Calculated properties

Formula; Case; Theory; Remark; Result
an O vacancy with added N near the interface of amorphous Al2O3 on bixbyite In2O3(001); 7.3 Å into the bixbyite In2O3 from interface 1; r2SCAN; "one site in one model; not checked against measurements"; "passivation reaction energy E_r w.r.t. molecular N2, with the Fermi level midway between the VBM and CBM of In2O3 in the bixbyite structure (negative values exothermic) 2.94 eV; passivation reaction energy (negative if exothermic) from NH3, releasing 3/2 H2 (Fermi level at mid-gap of bixbyite In2O3) 3.93 eV"
V_O with added N near the a-HfO2/a-InGaZn4O7 interface; 1.8 Å into the amorphous InGaZn4O7 from interface 1; HSE06; "one site in one model; a lower structure may be missing; includes a wider rearrangement of the stack; not checked against measurements"; "reaction energy for defect passivation using N2 molecules as source or sink of atoms, Fermi level at the middle of the amorphous InGaZn4O7 band gap (exothermic negative) 1.41 eV; passivation reaction energy with NH3 as source and 3/2 H2 as by-product, E_F at mid-gap of amorphous InGaZn4O7 (negative if exothermic) 2.52 eV"
missing O atom with N added, near the boundary of amorphous SiO2 on amorphous InGaZnO4 (model 2); 6.6 Å into the amorphous InGaZnO4 from interface 1; HISS; "one site in one model; a nearby site is lower; a lower state of another sort isn't counted; a lower structure may be missing; includes a wider rearrangement of the stack; an unsure charge correction; not checked against measurements"; "reaction energy for defect passivation using N2 molecules as source or sink of atoms, Fermi level at the middle of the amorphous InGaZnO4 band gap (exothermic negative) -0.55 eV; passivation reaction energy with NH3 as source and 3/2 H2 as by-product, E_F at mid-gap of amorphous InGaZnO4 (negative if exothermic) 0.67 eV"
V_O with added N near the a-HfO2/a-In3GaZn2O8 interface; 2.9 Å into the amorphous In3GaZn2O8 from interface 1; HSE06; "one site in one model; includes a wider rearrangement of the stack; a lower structure may be missing; not checked against measurements"; "reaction energy for defect passivation using N2 molecules as source or sink of atoms, Fermi level at the middle of the amorphous In3GaZn2O8 band gap (exothermic negative) 3.14 eV; passivation reaction energy with NH3 as source and 3/2 H2 as by-product, E_F at mid-gap of amorphous In3GaZn2O8 (negative if exothermic) 4.25 eV"
an O vacancy with added N near the interface of amorphous Al2O3 on amorphous In3GaZn2O8; 0.4 Å into the amorphous In3GaZn2O8 from interface 1; HISS; "one site in one model; a lower structure may be missing; not checked against measurements"; "reaction energy for defect passivation using N2 molecules as source or sink of atoms, Fermi level at the middle of the amorphous In3GaZn2O8 band gap (exothermic negative) 4.76 eV; passivation reaction energy with NH3 as source and 3/2 H2 as by-product, E_F at mid-gap of amorphous In3GaZn2O8 (negative if exothermic) 5.98 eV"
V_O with added N near the a-Al2O3/a-InGaZn4O7 interface; 1.0 Å into the amorphous InGaZn4O7 from interface 1; HISS; "one site in one model; a lower structure may be missing; includes a wider rearrangement of the stack; not checked against measurements"; "reaction energy for defect passivation using N2 molecules as source or sink of atoms, Fermi level at the middle of the amorphous InGaZn4O7 band gap (exothermic negative) 2.45 eV; passivation reaction energy with NH3 as source and 3/2 H2 as by-product, E_F at mid-gap of amorphous InGaZn4O7 (negative if exothermic) 3.68 eV"
an O vacancy with added N near the interface of amorphous Al2O3 on amorphous InGaZnO4; 2.4 Å into the amorphous InGaZnO4 from interface 1; r2SCAN; "one site in one model; a nearby site is lower; a lower state of another sort isn't counted; a lower structure may be missing; includes a wider rearrangement of the stack; its depth differs with its charge; not checked against measurements"; "reaction energy for defect passivation using N2 molecules as source or sink of atoms, Fermi level at the middle of the amorphous InGaZnO4 band gap (exothermic negative) 2.06 eV; passivation reaction energy with NH3 as source and 3/2 H2 as by-product, E_F at mid-gap of amorphous InGaZnO4 (negative if exothermic) 3.05 eV"
V_O with added N near the a-HfO2/a-InGa3Zn2O8 interface; 2.0 Å into the amorphous HfO2 from interface 1; r2SCAN; "one site in one model; includes a wider rearrangement of the stack; a lower structure may be missing; not checked against measurements"; "reaction energy for defect passivation using N2 molecules as source or sink of atoms, Fermi level at the middle of the amorphous InGa3Zn2O8 band gap (exothermic negative) 0.65 eV; passivation reaction energy with NH3 as source and 3/2 H2 as by-product, E_F at mid-gap of amorphous InGa3Zn2O8 (negative if exothermic) 1.64 eV"